Q: What does r2SCAN + harmonic transition-state theory give for the Si dangling bond with one Ge and two O back-bonds close to the interface between a SiO2 overlayer and Ge(001) (1.1 Å into the amorphous SiO2 from interface 2, total charge 0, reaction: Si• + H2 → Si-H + H) (remark: one path at one site in one model; the bonds that change differ from those named; the released atom ends up bonded, not free; an end point may not be fully relaxed; the path dips below its start; only H's modes are counted; no tunnelling; the same calculation in HSE06 missed its lab check)?
A: The kinetic isotope effect on the forward rate, hydrogen over deuterium (at 125 °C) is 4.1 and the kinetic isotope effect on the forward rate, hydrogen over deuterium (at 400 °C) is 2.7.

Task: estimate the r2SCAN + harmonic transition-state theory result for a Si-centred dangling bond with mixed Si₂Ge back-bonding near SiO2 on Si-strained Si0.75Ge0.25(110) (0.8 Å into the Si0.75Ge0.25 from interface 2, total charge 0, reaction: Si• + HF → Si-F + H) (remark: one path at one site in one model; the released atom ends up bonded, not free; only H's modes are counted; no tunnelling; not checked against measurements).
Answer: kinetic isotope effect on the forward rate, hydrogen over deuterium (at 125 °C) 6.5, kinetic isotope effect on the forward rate, hydrogen over deuterium (at 400 °C) 3.0, kinetic isotope effect on the reverse rate, hydrogen over deuterium (at 125 °C) 2.2 and kinetic isotope effect on the reverse rate, hydrogen over deuterium (at 400 °C) 1.7

Q: What does r2SCAN + harmonic transition-state theory give for C adatom over second-layer C, dangling bond backed by three Si, near the nitrogen-treated SiO2 interface on polar 4H-SiC (0.5 Å into the amorphous SiO2 from interface 1, the Si face, (0001), of 4H-SiC against nitrided SiO2, total charge 0, reaction: C-H → bare C + H in a nearby bond) (remark: one path at one site in one model; more than one step, with one saddle converged; a lower spin state wasn't relaxed; only H's modes are counted; no tunnelling; the same calculation in HSE06 missed its lab check)?
A: The kinetic isotope effect on the forward rate, hydrogen over deuterium (at 125 °C) is 3.4 and the kinetic isotope effect on the forward rate, hydrogen over deuterium (at 400 °C) is 2.2.

Q: What does r2SCAN + harmonic transition-state theory give for an O vacancy near the GeO2/Ge(001) interface (model 2) (1.5 Å into the Ge from interface 1, total charge 0, reaction: Ge-Ge + H2 → Ge-H + H-Ge) (remark: one path at one site in one model; only H's modes are counted; no tunnelling; not checked against measurements)?
A: The kinetic isotope effect on the forward rate, hydrogen over deuterium (at 125 °C) is 2.5 and the kinetic isotope effect on the forward rate, hydrogen over deuterium (at 400 °C) is 2.2.